Computed values

r2SCAN gives Cl substituting for Co at the Σ5 (310)[001] symmetric tilt grain boundary in fluorite CoSi2 (substituting for Co 1.2 Å from the boundary plane, one solute atom per 0.89 nm²) (remark: not checked against measurements) a segregation energy from substitutional solution in the CoSi$_{2}$ bulk (negative when the solute is bound) of -0.74 eV.